Computed values

Compound & Symmetry & Method & Formation energy [eV/atom] \\
\hline
trigonal CuAuSb2 & P-3m1 & DFT (PBE) & 0.08 \\